formula & system & theory & remark & Zr 3d5/2 BE (vs. E$_{vac}$ of the adsorbate-free surface, one-point calibration to experiment) [eV] \\
\hline
hydroxylated (-111) surface of monoclinic ZrO$_{2}$ with 4.5 bridging OH groups per nm² & surface Zr atom (bonded to 7 O; 1.6 Å below the adsorbate-free surface's top heavy atom) beside intact adsorbed acetone, coverage = 0.75/nm2 & PBEsol ΔSCF on r²SCAN+rVV10 geometries & its lab check passed, but had no case like this; its calibration, in a metal, may not carry over; a bond of the surface opens; less sure for a transition metal in a compound & 185.55 \\